First-principles data

[DFT-r2SCAN] trigonal MgSiTeO6 (No. 163), (0001) surface plane, terminated by half a layer of Mg over 3 O: position of filled surface states above the valence band edge = 0.20 eV, direction-averaged surface stress (tensile positive) = -2.8 N/m
[DFT-r2SCAN] rhombohedral Zr3O (No. 155), (0001) surface plane, terminated by 3 Zr over O: work function Φ = 4.28 eV